Simulation summary

Task: estimate the QSGW with the vertex result for tetragonal CdZnS2 (P-4m2).
Answer: band gap by QSGW with the vertex 3.00 eV and least direct gap by QSGW with the vertex 3.00 eV

Task: estimate the QSGW with the vertex result for rhombohedral Zn4Se3S (R3m).
Answer: band gap by QSGW with the vertex 3.13 eV and least direct gap by QSGW with the vertex 3.13 eV

Q: What does QSGW with the vertex give for CdS2O6F2 (P-3)?
A: The band gap by QSGW with the vertex is 9.48 eV and the least direct gap by QSGW with the vertex is 10.36 eV.

Q: What does QSGW with the vertex give for scheelite-type calcium tungstate?
A: The band gap by QSGW with the vertex is 7.43 eV and the least direct gap by QSGW with the vertex is 7.43 eV.

Q: What does QSGW with the vertex give for rhombohedral CaHgO2 (R-3m)?
A: The band gap by QSGW with the vertex is 5.26 eV and the least direct gap by QSGW with the vertex is 5.81 eV.

Task: estimate the QSGW with the vertex result for orthorhombic Ba4MgSi2N6 (Fddd).
Answer: band gap by QSGW with the vertex 3.50 eV and least direct gap by QSGW with the vertex 3.66 eV

Q: What does QSGW with the vertex give for rhombohedral GaAlSb2 (R3m)?
A: The band gap by QSGW with the vertex is 1.19 eV and the least direct gap by QSGW with the vertex is 1.19 eV.

Task: estimate the QSGW with the vertex result for tetragonal Ga4SnSb2Te (I-42m).
Answer: band gap by QSGW with the vertex 0.85 eV and least direct gap by QSGW with the vertex 0.85 eV

Measurements on Rb2Te (phase not stated) find a band gap of 3.3 eV.
Q: What does QSGW with the vertex give for antifluorite rubidium telluride (Fm-3m)?
A: The band gap by QSGW with the vertex is 3.90 eV and the least direct gap by QSGW with the vertex is 4.07 eV.

Q: What does QSGW with the vertex give for trigonal Rb2SnSb2Se6 (P-3)?
A: The band gap by QSGW with the vertex is 1.53 eV and the least direct gap by QSGW with the vertex is 1.90 eV.

Q: What does QSGW with the vertex give for GaAl3Sb4 (P-43m)?
A: The band gap by QSGW with the vertex is 1.33 eV and the least direct gap by QSGW with the vertex is 1.54 eV.

Q: What does QSGW with the vertex give for orthorhombic KCdCl3 (potassium cadmium trichloride) (Pnma)?
A: The band gap by QSGW with the vertex is 6.99 eV and the least direct gap by QSGW with the vertex is 7.25 eV.

Q: What does QSGW with the vertex give for triclinic C5H7ON3S·3H2O (P-1)?
A: The band gap by QSGW with the vertex is 6.17 eV and the least direct gap by QSGW with the vertex is 6.33 eV.

Task: estimate the QSGW with the vertex result for Ga2BiP (I-42d).
Answer: band gap by QSGW with the vertex 0.47 eV and least direct gap by QSGW with the vertex 0.47 eV

Task: estimate the QSGW with the vertex result for tetragonal SrZnSe2 (P-4m2).
Answer: band gap by QSGW with the vertex 2.78 eV and least direct gap by QSGW with the vertex 3.08 eV

In the lab, SrBi2Ta2O9 (Cmc21) shows a band gap of 3.94 eV (photoconductivity).
Q: What does QSGW with the vertex give for Aurivillius-phase SrBi2Ta2O9 (Cmc21)?
A: The band gap by QSGW with the vertex is 4.85 eV and the least direct gap by QSGW with the vertex is 4.87 eV.